Compound	Case	Theory	Remark	Intensity-weighted average harmonic wavenumber [cm⁻¹]
p(2×2) buckled-dimer reconstruction of clean Si(100)	band of the N-C stretch of CH2 bonded to C and N (mixed with the N-C stretch of CH3 bonded to N; the higher in wavenumber of 2 such; 2 modes per cell) at the reacting site after the step Hf(NEtMe)4 → Hf(NEtMe)3* + NEtMe*, 1.2 nm² per periodic cell	DFT (PBEsol)	the product may have lower forms	1187